Simulation summary

formula & space group & system & theory & remark & result \\
\hline
La$_2$IrAg(11$\bar{2}$0) slab & R$\bar{3}$m, No. 166 & 8.4 Å film & HSE & - & density of electronic states g(E) within roughly 0.2 eV on either side of the Fermi level 0.399 states/eV per atom \\
Ti$_2$Ir$_3$Sn$_2$(11$\bar{2}$0) slab & R3m, No. 160 & 11.0 Å film & BEEF-vdW & doubtful: it includes the strain energy of another functional's geometry & γ$_{surf}$ 1.29 J m⁻² \\
ordered SnS$_{1.5}$Se$_{0.5}$ & Cm, No. 8 & 2D slab, 2 layers & rev-vdW-DF2 & - & theoretical E$_{gap}$ 0.92 eV \\
K$_2$NaBi(10$\bar{1}$0) slab & P6$_3$/mmc, No. 194 & 4.9 Å film & r²SCAN & - & theoretical E$_{gap}$ 0.33 eV \\
Ta2Nb4CN5 & P-6m2 & neutral Nb-on-Ta antisite, 48-atom cell, from the pure elements & GGA-PBEsol & - & defect formation enthalpy ΔH$_f$ 0.05 eV \\
SbTeCl & P3m1 & sheet, 2 layers & MS2 & doubtful & ionisation energy 6.81 eV \\
Ru$_2$Co$_5$ & - & film with its surfaces parallel to the (0001) planes, about 14 Å thick ({111} on the underlying cubic axes) & PBEsol+DMFT & - & largest persistent d-electron local moment in the paramagnet 0.809 μ_B; max. d-shell μ$_{inst}$ 1.633 μ_B; mass enhancement m*/m 2.004 \\
Co$_2$Hf$_3$Ge$_4$(010) slab & C2/m, No. 12 & 7.9 Å film & HSE & doubtful & E$_{vac}$ − E$_F$ 4.36 eV \\
Ba$_2$AuP & R3m, No. 160 & - & HSE & - & theoretical widest DOS gap near the Fermi level E$_F$ 1.365 eV; theoretical ε(lowest unoccupied) − ε(highest occupied) 1.365 eV \\
Cr$_4$BC & I422, No. 97 & - & GGA-PBEsol & - & cell volume per atom 8.9 Å^3/atom \\
Cu$_2$InSi(100) slab & P2$_1$/m, No. 11 & 7.9 Å film & N12 & doubtful: it includes the strain energy of another functional's geometry & γ$_{surf}$ 1.26 J m⁻² \\
SbSeO & - & Pb$_{Sb}$ in a sheet, 1 in 10 & GGA-PBEsol & doubtful & E$_{vac}$ − E$_F$ 4.67 eV \\
Ta$_2$Co$_2$AlSb(110) slab & I$\bar{4}$2d, No. 122 & 4.1 Å film & r²SCAN & - & E$_{vac}$ − E$_F$ 4.32 eV \\
ordered MoVS$_{3.5}$Se$_{0.5}$ & P1, No. 1 & P$_{S}$ (site 1 of 7), 1 in 14 & PET-OMat-S (machine-learned potential) & doubtful: it includes the strain energy of another functional's geometry & substitutional energy 1.91 eV \\
Fr6H2BrF3 & Cm & - & PET-MAD-S 1.6 (machine-learned potential) & - & isotropic shear modulus μ (Hill approximation) 4.65 GPa; E$_{Hill}$ 12.75 GPa; Γ-point frequency of the computational cell's topmost phonon branch 521.9 cm-1; Voigt-Reuss-Hill Poisson ratio ν$_{VRH}$ 0.371; speed of sound (longitudinal, polycrystalline) 1.921 km/s; speed of sound (shear waves, polycrystal) 0.871 km/s \\
CuAl$_2$Se$_3$I(010) slab & Cm, No. 8 & 9.7 Å film & rev-vdW-DF2 & doubtful: it includes the strain energy of another functional's geometry & γ$_{surf}$ 0.57 J m⁻² \\
TiSn$_3$S$_7$Te & P3m1, No. 156 & As$_{S}$ (site 2 of 7), 1 in 21 & r2SCAN+D3(BJ) & - & substitutional energy 2.10 eV \\
Ba$_6$PN$_2$ & P$\bar{1}$, No. 2 & Va$_{Ba}$ (q = 0) (next to 3 N), 36-atom cell & HSE & - & density of electronic states g(E) within roughly 0.4 eV on either side of the Fermi level 0.330 states/eV per atom \\
ordered Sn$_{0.5}$Ge$_{0.5}$HfBr$_6$ & C2/m, No. 12 & - & GGA-PBEsol & doubtful & average electron effective mass 0.56 m₀ \\
Sr2Rh3Sn & R-3m & Bi substituting for Sn, 1 in 4 & rev-vdW-DF2 & doubtful: it includes the strain energy of another functional's geometry & substitutional energy 0.60 eV \\
MnRhCoSi(110) slab & F$\bar{4}$3m, No. 216 & 4.1 Å film & GGA-PBEsol & - & magnetic moment per atom 1.17 μB per atom \\
GaLiK$_2$P$_2$ & Ibam, No. 72 & - & r²SCAN & doubtful & hole effective mass (harmonic mean over directions) 0.887 m₀ \\
MnPdS$_2$(11$\bar{2}$0) slab & R$\bar{3}$m, No. 166 & 4.7 Å film & HSE & - & theoretical E$_{gap}$ 0.00 eV \\
CsPO$_2$H$_2$(010) slab & Pnma, No. 62 & 9.9 Å film & HSE & - & film thickness (nucleus to nucleus) 8.896 angstrom; minimum interatomic distance 1.419 angstrom \\